Simulation summary

crystal; space group; case; theory; result; measured
tetragonal BaAu2PAs; I4mm, #107; -; PBEsol; "mass per unit volume 9.731 g/cc; average nearest-neighbor distance 2.639 angstrom; cell parameter a 4.601 angstrom; lattice parameter c 10.27 angstrom; avg. NN distance at the Au site (4 neighbors) 2.693 angstrom"; -
cubic CsPbF3; Pm-3m; -0.75% biaxial strain in the (001) plane; PBEsol; "mass per unit volume 6.019 g/cc; average nearest-neighbor distance 2.586 angstrom; shortest F–X distance (X in the first shell) 2.384 angstrom; distance from F to its farthest first-shell neighbor 2.410 angstrom; strain along the (001) plane normal 0.340 %"; unstrained CsPbF3 (Pm-3m): density = 6 g/cm³
tetragonal Sr2ScNbO6; I4/m, #87; -; PBEsol; "mass per unit volume 5.269 g/cc; average nearest-neighbor distance 2.111 angstrom; cell parameter a 5.633 angstrom; lattice parameter c 8.126 angstrom; avg. NN distance at the Sc site (6 neighbors) 2.082 angstrom"; -
rhombohedral Sb2Se2Te; R-3m, #166; -; r²SCAN+D3(BJ); "mass per unit volume 6.097 g/cc; average nearest-neighbor distance 2.873 angstrom; cell parameter a 4.114 angstrom; lattice parameter c 29.49 angstrom; avg. NN distance at the Sb site (3 neighbors) 2.806 angstrom"; a = 4.105 Å (tetradymite type)
Sc2TeO6; R-3; -; PBEsol; "mass per unit volume 3.951 g/cc; average nearest-neighbor distance 1.944 angstrom; cell parameter a 5.554 angstrom; lattice parameter c 14.79 angstrom; avg. NN distance at the Sc site (3 neighbors) 2.004 angstrom"; -
rhombohedral Ti4VC2N3; R3m, #160; -; r²SCAN; "mass per unit volume 5.356 g/cc; average nearest-neighbor distance 2.105 angstrom; cell parameter a 3.002 angstrom; lattice parameter c 36.75 angstrom; avg. NN distance at the V site (6 neighbors) 2.098 angstrom"; -
Sn2SiGeS4Se4; C2; -; r²SCAN; "mass per unit volume 3.872 g/cc; average nearest-neighbor distance 2.266 angstrom; cell parameter a 8.406 angstrom; unit-cell parameter b 9.577 angstrom; lattice parameter c 8.340 angstrom; angle between the a and c axes of the conventional cell 91.91 degrees"; -
hexagonal In2B2N3As; P-6m2, #187; -; rev-vdW-DF2; "mass per unit volume 5.658 g/cc; average nearest-neighbor distance 1.872 angstrom; cell parameter a 3.548 angstrom; lattice parameter c 9.915 angstrom; avg. NN distance at the In site (3 neighbors) 2.099 angstrom"; -